Within LAK on r2SCAN geometries, an In atom (bonded to 6 O; 3.91 Å from the defect) at an O vacancy holding one H (charge -1; as H on metal; the missing O was bonded to 1 In and 3 Zn; nearest metals Zn at 1.9 Å, Zn at 2.1 Å, In at 2.3 Å, Zn at 2.4 Å and Zn at 2.8 Å) in amorphous In-Zn oxide (In:Zn = 1:2) (remark: such values missed their lab check, which had only other elements; a learned potential made the glass; it may ionize in a larger cell; metals trap two of the electrons, and in HSE06 such forms are almost never as stable as charge +1) is found to have a ¹¹⁵In quadrupolar coupling constant C_Q of -205 MHz. An In atom (bonded to 4 O; 3.47 Å from the defect) at interstitial H (charge -1; as a hydroxyl; nearest metals In at 2.5 Å, In at 2.6 Å, In at 2.8 Å, In at 2.9 Å and In at 3.0 Å) in a-In$_2$O$_3$ was studied in r2SCAN meta-GGA (remark: such values missed their lab check, which had only other elements; a learned potential made the glass; it may ionize in a larger cell; metals trap two of the electrons, and in HSE06 such forms are almost never as stable as charge +1; includes a lasting rearrangement of the glass), where its ¹¹⁵In quadrupolar coupling constant C_Q equals -264 MHz and its quadrupolar asymmetry parameter η$_Q$ equals 0.74. Within r2SCAN with semicore states, an In atom (bonded to 6 O at 2.07 to 2.32 Å) in amorphous 5:1:6 indium-gallium-zinc oxide (non-defective cell, melt-quench realization 5) (remark: such values missed their lab check, which had only other elements; a learned potential made the glass) is found to have a ¹¹⁵In quadrupolar coupling constant C_Q of 209 MHz. Within r2SCAN meta-GGA, an In atom (bonded to 5 O; to 6 O without the defect; 2.33 Å from the defect) at an O vacancy (charge 0; the missing O was bonded to 3 In and 1 Ga; nearest metals Ga at 1.6 Å, In at 2.0 Å, In at 2.3 Å, In at 2.7 Å and Ga at 3.4 Å) in amorphous In-Ga mixed oxide with a molar In-to-Ga ratio of 3:1 (remark: such values missed their lab check, which had only other elements; a learned potential made the glass; it may ionize in a larger cell) is found to have a ¹¹⁵In quadrupolar coupling constant C_Q of 172 MHz and a quadrupolar asymmetry parameter η$_Q$ of 0.06.